{"compound": "BiCu3O4", "space_group": "P2/m", "method": "r2SCAN+rVV10", "ΔEf [eV atom⁻¹]": -0.8}
{"compound": "MnHfF8", "space_group": "P42/mmc", "method": "DFT (r2SCAN)", "ΔEf [eV atom⁻¹]": -3.3}
{"compound": "orthorhombic Cr₈B", "space_group": "Pmmn", "method": "DFT (r2SCAN)", "ΔEf [eV atom⁻¹]": -0.1}
{"compound": "monoclinic TaCo₄Ge₄", "space_group": "P2₁", "method": "DFT (r2SCAN)", "ΔEf [eV atom⁻¹]": -0.1}
{"compound": "triclinic Ir₂MoO₇", "space_group": "P-1", "method": "r2SCAN+rVV10", "ΔEf [eV atom⁻¹]": -1.4}
{"compound": "monoclinic Co₂O(PO₄)", "space_group": "C2/c", "method": "hybrid DFT (HSE06)", "ΔEf [eV atom⁻¹]": -1.9}
{"compound": "LiNbO3-type ZnGeO₃", "method": "DFT (r2SCAN)", "ΔEf [eV atom⁻¹]": -1.7}
{"compound": "monoclinic BiSnF₅", "space_group": "P2₁", "method": "r2SCAN+rVV10", "ΔEf [eV atom⁻¹]": -2.5}
{"compound": "Cr(BF4)2", "space_group": "P42/m", "method": "r2SCAN+U+rVV10", "ΔEf [eV atom⁻¹]": -2.8}
{"compound": "monoclinic ZnAlGeN₃", "space_group": "P2₁", "method": "DFT (r2SCAN)", "ΔEf [eV atom⁻¹]": -0.8}
{"compound": "orthorhombic LaMgCo₂", "space_group": "Pmma", "method": "DFT (r2SCAN)", "ΔEf [eV atom⁻¹]": 0.0}
{"compound": "monoclinic NiCr₃O₆", "space_group": "P2₁", "method": "r2SCAN+U", "ΔEf [eV atom⁻¹]": -1.9}
{"compound": "orthorhombic SiBr₄", "space_group": "Pbcn", "method": "DFT (r2SCAN)", "ΔEf [eV atom⁻¹]": -0.9}
{"compound": "Mn4GaGe", "space_group": "P2/m", "method": "DFT (r2SCAN)", "ΔEf [eV atom⁻¹]": -0.2}
{"compound": "trigonal NbWCo₂", "space_group": "P-3", "method": "DFT (r2SCAN)", "ΔEf [eV atom⁻¹]": 0.0}
{"compound": "tetragonal C₃O₆", "space_group": "P4₁2₁2", "method": "optB86b-vdW", "ΔEf [eV atom⁻¹]": -1.1}
{"compound": "trigonal Ba₂Zn₄Mn₂As₂Te₅", "space_group": "P-3m1", "method": "r2SCAN+rVV10", "ΔEf [eV atom⁻¹]": -0.7}
{"compound": "UNb3", "space_group": "P21/m", "method": "DFT (r2SCAN)", "ΔEf [eV atom⁻¹]": 0.0}
{"compound": "orthorhombic Cr₂CoGa", "space_group": "Pmma", "method": "DFT (r2SCAN)", "ΔEf [eV atom⁻¹]": -0.1}
{"compound": "orthorhombic HfPtGe", "space_group": "Pnma", "method": "r2SCAN+D4", "ΔEf [eV atom⁻¹]": -1.0}
{"compound": "rhombohedral ScWCu₂C", "space_group": "R-3m", "method": "DFT (r2SCAN)", "ΔEf [eV atom⁻¹]": -0.1}
{"compound": "tetragonal FeGaGe₂", "space_group": "I4/mmm", "method": "DFT (r2SCAN)", "ΔEf [eV atom⁻¹]": 0.1}
{"compound": "monoclinic BiWO₄", "space_group": "P2₁", "method": "r2SCAN+U", "ΔEf [eV atom⁻¹]": -1.9}
{"compound": "tetragonal BaCaS₂", "space_group": "P4/n", "method": "DFT (r2SCAN)", "ΔEf [eV atom⁻¹]": -2.4}
{"compound": "monoclinic GeSi₃O₈", "space_group": "Cc", "method": "DFT (r2SCAN)", "ΔEf [eV atom⁻¹]": -2.7}
{"compound": "cubic LiHfPtAl", "space_group": "F-43m", "method": "HSEsol", "ΔEf [eV atom⁻¹]": -1.0}
{"compound": "rhombohedral Ni₃PdSb₃", "space_group": "R-3m", "method": "r2SCAN+rVV10", "ΔEf [eV atom⁻¹]": -0.3}
{"compound": "tetragonal TlAuSe₂", "space_group": "P4/mbm", "method": "optB86b-vdW", "ΔEf [eV atom⁻¹]": -0.2}
{"compound": "cubic Cd₃IrO₆", "space_group": "Ia-3", "method": "DFT (r2SCAN)", "ΔEf [eV atom⁻¹]": -1.0}
{"compound": "hexagonal TcMnOs₆", "space_group": "P-6m2", "method": "DFT (r2SCAN)", "ΔEf [eV atom⁻¹]": 0.0}
{"compound": "tetragonal MnCo₂Ga₄", "space_group": "P4/mmm", "method": "DFT (r2SCAN)", "ΔEf [eV atom⁻¹]": -0.2}
{"compound": "trigonal YCu₃Ge₂", "space_group": "P-3m1", "method": "DFT (r2SCAN)", "ΔEf [eV atom⁻¹]": -0.4}